DFT results

Compound & Space group & Functional & Result & experiment \\
\hline
GaAlNSb & Cc & PBEsol & shear modulus (Hill average) 48.42 GPa; Young's modulus (Hill average) 124.8 GPa; Poisson's ratio (Hill average) 0.289; longitudinal speed of sound in a polycrystal 5.480 km/s; transverse speed of sound in a polycrystal 2.985 km/s & - \\
Bi2SeO6 & Ccce, No. 68 & PBEsol & shear modulus (Hill average) 43.71 GPa; Young's modulus (Hill average) 116.3 GPa; Poisson's ratio (Hill average) 0.330; longitudinal speed of sound in a polycrystal 4.663 km/s; transverse speed of sound in a polycrystal 2.348 km/s & - \\
MgAg2SnSe4 & I-42m, No. 121 & MACE-MPA-0 (machine-learned potential) & shear modulus (Hill average) 11.10 GPa; Young's modulus (Hill average) 30.50 GPa; elastic constant C11 47.26 GPa; elastic constant C12 36.69 GPa; elastic constant C13 35.55 GPa; elastic constant C33 51.10 GPa & - \\
In2Ga2AlN5 & Cm, No. 8 & PET-OMat-S+D3(BJ) (machine-learned potential) & shear modulus (Hill average) 83.16 GPa; Young's modulus (Hill average) 211.9 GPa; Poisson's ratio (Hill average) 0.274; Vickers hardness (empirical estimate) 12.56 GPa & - \\
Zr2Pd3NiAl2 & P3m1 & MACE-MPA-0 (machine-learned potential) & shear modulus (Hill average) 56.86 GPa; Young's modulus (Hill average) 150.4 GPa; elastic constant C11 210.9 GPa; elastic constant C12 107.7 GPa; elastic constant C13 93.18 GPa; elastic constant C33 267.9 GPa & - \\
Y3In3ZrTe8 & R-3m, No. 166 & SG4 & shear modulus (Hill average) 22.60 GPa; Young's modulus (Hill average) 53.41 GPa; elastic constant C11 57.29 GPa; elastic constant C12 11.44 GPa; elastic constant C13 15.65 GPa & - \\
MgZr2N & R3m, No. 160 & PET-MAD-S 1.6 (machine-learned potential) & shear modulus (Hill average) 47.90 GPa; Young's modulus (Hill average) 123.1 GPa; elastic constant C11 191.6 GPa; elastic constant C12 61.74 GPa; elastic constant C13 50.05 GPa; elastic constant C33 156.2 GPa & - \\
GaAl3As2Sb2 & Cm, No. 8 & PET-OMat-S (machine-learned potential) & shear modulus (Hill average) 32.90 GPa; Young's modulus (Hill average) 82.49 GPa; Poisson's ratio (Hill average) 0.254; Vickers hardness (empirical estimate) 4.968 GPa; longitudinal speed of sound in a polycrystal 4.859 km/s; transverse speed of sound in a polycrystal 2.792 km/s & - \\
ordered Ba0.5Ca0.5P & P-6m2, No. 187 & r²SCAN & shear modulus (Hill average) 28.16 GPa; Young's modulus (Hill average) 70.36 GPa; elastic constant C11 85.82 GPa; elastic constant C12 36.77 GPa; elastic constant C13 21.74 GPa; elastic constant C33 89.67 GPa & - \\
Ta3Nb4C3N4 & P3m1, No. 156 & PET-OMat-S (machine-learned potential) & shear modulus (Hill average) 184.7 GPa; Young's modulus (Hill average) 460.1 GPa; elastic constant C11 536.4 GPa; elastic constant C12 167.1 GPa; elastic constant C13 153.0 GPa; elastic constant C33 713.5 GPa & - \\
Ba8La & I4/mmm, No. 139 & MACE-MPA-0 (machine-learned potential) & shear modulus (Hill average) 6.14 GPa; Young's modulus (Hill average) 15.74 GPa; elastic constant C11 21.27 GPa; elastic constant C12 4.92 GPa; elastic constant C13 9.36 GPa; elastic constant C33 18.45 GPa & - \\
In3PAs2 & P-3m1, No. 164 & MACE-MPA-0 (machine-learned potential) & shear modulus (Hill average) 28.69 GPa; Young's modulus (Hill average) 75.40 GPa; elastic constant C11 104.7 GPa; elastic constant C12 46.97 GPa; elastic constant C13 52.56 GPa; elastic constant C33 95.11 GPa & - \\
MoNi4 & C2/m, No. 12 & PET-OMat-S (machine-learned potential) & shear modulus (Hill average) 62.72 GPa; Young's modulus (Hill average) 170.5 GPa; Poisson's ratio (Hill average) 0.359; longitudinal speed of sound in a polycrystal 5.571 km/s; transverse speed of sound in a polycrystal 2.610 km/s; elastic Debye temperature 382.8 K & Ni0.8Mo0.2 (alloy, Fm-3m): Young's modulus = 189 GPa (film, electrodeposited, 29 wt% Mo, about 6 nm grains, nanoindentation) \\
BaZnO2 & P3_121, No. 152 & rigid-ion Morse (force field) & shear modulus (Hill average) 29.42 GPa; Young's modulus (Hill average) 78.26 GPa; elastic constant C11 118.0 GPa; elastic constant C12 63.54 GPa; elastic constant C13 58.94 GPa; elastic constant C33 97.15 GPa & - \\
Zr4SnSiGe2 & Cm, No. 8 & PET-OMat-S (machine-learned potential) & shear modulus (Hill average) 59.06 GPa; Young's modulus (Hill average) 151.4 GPa; highest zone-centre vibration of the computed cell 321.7 cm⁻¹; energy of mixing from Zr2SiGe and Zr2SnGe in the Pmc21 structure 9.401 meV/atom; Poisson's ratio (Hill average) 0.282; longitudinal speed of sound in a polycrystal 5.309 km/s & - \\
Na2LiBa3SbBi2 & Amm2, No. 38 & r²SCAN & shear modulus (Hill average) 17.86 GPa; Young's modulus (Hill average) 43.87 GPa; highest zone-centre vibration of the computed cell 226.1 cm⁻¹; energy of mixing from Na3Ba3SbBi2 and Li3Ba3SbBi2 in the P-62m structure -1.006 meV/atom; Poisson's ratio (Hill average) 0.229; longitudinal speed of sound in a polycrystal 3.131 km/s & - \\
FeNi4Al & C2/m, No. 12 & MACE-MPA-0 (machine-learned potential) & shear modulus (Hill average) 74.38 GPa; Young's modulus (Hill average) 196.1 GPa; Poisson's ratio (Hill average) 0.318; longitudinal speed of sound in a polycrystal 6.039 km/s; transverse speed of sound in a polycrystal 3.119 km/s; elastic Debye temperature 460.6 K & - \\
W2Mo3S2Se8 & Cm & PET-MAD-S 1.6+D3(BJ) (machine-learned potential) & shear modulus (Hill average) 29.59 GPa; Young's modulus (Hill average) 72.00 GPa; Poisson's ratio (Hill average) 0.216 & - \\
SnSi3C & R3m, No. 160 & PET-OMat-S (machine-learned potential) & shear modulus (Hill average) 42.09 GPa; Young's modulus (Hill average) 108.1 GPa; elastic constant C11 128.1 GPa; elastic constant C12 44.01 GPa; elastic constant C13 58.46 GPa; elastic constant C33 194.1 GPa & - \\
antiperovskite Ba3SnO & Pm-3m & r²SCAN & shear modulus (Hill average) 27.42 GPa; Young's modulus (Hill average) 67.16 GPa; elastic constant C11 75.27 GPa; elastic constant C12 23.39 GPa; elastic constant C44 28.45 GPa; Poisson's ratio (Hill average) 0.225 & - \\
NbVIr6 & P-6m2 & MACE-MPA-0 (machine-learned potential) & shear modulus (Hill average) 168.0 GPa; Young's modulus (Hill average) 432.6 GPa; highest zone-centre vibration of the computed cell 205.5 cm⁻¹; energy of mixing from VIr3 and NbIr3 in the P63/mmc structure 39.40 meV/atom; Poisson's ratio (Hill average) 0.287; longitudinal speed of sound in a polycrystal 5.531 km/s & - \\
Na2ThP2 & P-3m1, No. 164 & SevenNet-0 (machine-learned potential) & shear modulus (Hill average) 25.49 GPa; Young's modulus (Hill average) 64.37 GPa; elastic constant C11 93.96 GPa; elastic constant C12 40.32 GPa; elastic constant C13 28.39 GPa; elastic constant C33 50.38 GPa & - \\
IrCu & Fddd, No. 70 & PET-OMat-S (machine-learned potential) & shear modulus (Hill average) 84.50 GPa; Young's modulus (Hill average) 226.2 GPa; elastic constant C11 297.7 GPa; elastic constant C12 181.2 GPa; elastic constant C13 202.0 GPa; elastic constant C33 344.3 GPa & - \\
Ba3Sr2SnS6 & C2, No. 5 & PET-MAD-S 1.6 (machine-learned potential) & shear modulus (Hill average) 24.80 GPa; Young's modulus (Hill average) 62.32 GPa; highest zone-centre vibration of the computed cell 246.8 cm⁻¹; energy of mixing from Ba5SnS6 and Sr5SnS6 in the C2/m structure 6.674 meV/atom; Poisson's ratio (Hill average) 0.256; longitudinal speed of sound in a polycrystal 4.277 km/s & - \\
MgPb4Se5 & C2/m, No. 12 & MACE-MPA-0 (machine-learned potential) & shear modulus (Hill average) 21.87 GPa; Young's modulus (Hill average) 56.19 GPa; Poisson's ratio (Hill average) 0.285; longitudinal speed of sound in a polycrystal 3.154 km/s; transverse speed of sound in a polycrystal 1.730 km/s; elastic Debye temperature 188.3 K & - \\
Au2Ag3Zn6 & C2/m, No. 12 & PBEsol & shear modulus (Hill average) 24.52 GPa; Young's modulus (Hill average) 68.29 GPa; Poisson's ratio (Hill average) 0.393; longitudinal speed of sound in a polycrystal 3.651 km/s; transverse speed of sound in a polycrystal 1.535 km/s; elastic Debye temperature 204.7 K & - \\
NaB6C & Amm2, No. 38 & r²SCAN & shear modulus (Hill average) 183.7 GPa; Young's modulus (Hill average) 418.1 GPa; highest zone-centre vibration of the computed cell 1477 cm⁻¹; Poisson's ratio (Hill average) 0.138; longitudinal speed of sound in a polycrystal 13.01 km/s; transverse speed of sound in a polycrystal 8.431 km/s & - \\
NaIrS2 & P-3m1 & PET-MAD-S 1.6+D3(BJ) (machine-learned potential) & shear modulus (Hill average) 46.80 GPa; Young's modulus (Hill average) 117.1 GPa; elastic constant C11 164.0 GPa; elastic constant C12 55.25 GPa; elastic constant C13 43.39 GPa; elastic constant C33 109.8 GPa & - \\
CaPb2O2Cl2 & C2/m, No. 12 & rVV10 & shear modulus (Hill average) 14.01 GPa; Young's modulus (Hill average) 36.74 GPa; Poisson's ratio (Hill average) 0.311 & - \\
Mn4Ru4Rh4Si3Ge & P-43m, No. 215 & PET-OMat-S (machine-learned potential) & shear modulus (Hill average) 95.08 GPa; Young's modulus (Hill average) 248.5 GPa; highest zone-centre vibration of the computed cell 336.7 cm⁻¹; energy of mixing from MnRuRhGe and MnRuRhSi in the F-43m structure 0.891 meV/atom; Poisson's ratio (Hill average) 0.307; longitudinal speed of sound in a polycrystal 6.054 km/s & - \\
TiZnBi & I4/mmm, No. 139 & PET-OMat-S (machine-learned potential) & shear modulus (Hill average) 23.54 GPa; Young's modulus (Hill average) 62.54 GPa; elastic constant C11 97.06 GPa; elastic constant C12 50.79 GPa; elastic constant C13 40.93 GPa; elastic constant C33 89.37 GPa & - \\
Rb2MgCrH6 & P-3m1, No. 164 & PBEsol & shear modulus (Hill average) 11.64 GPa; Young's modulus (Hill average) 29.13 GPa; elastic constant C11 32.89 GPa; elastic constant C12 11.32 GPa; elastic constant C13 -0.22 GPa; elastic constant C33 100.8 GPa & - \\